At the AM05 level, W_Zr in Al3Zr (space group C2/m) (1 out of 8) (remark: doubtful: it includes the strain energy of another functional's geometry) shows a substitutional energy of 2.23 eV.
According to LDA, Sn_Ga (6-fold site) in Ga3Te4 (space group I41/amd) (1 out of 12) (remark: doubtful: it includes the strain energy of another functional's geometry) has a substitutional energy of 0.12 eV.
At the PBE level, Te_S in S4V5 (space group I4/m) (1 out of 12) (remark: doubtful: it includes the strain energy of another functional's geometry) shows a substitutional energy of 2.41 eV.
At the PBEsol level, Ba_La in KLaS4Si (space group P21/m) (1 out of 4) shows a substitutional energy of 1.93 eV.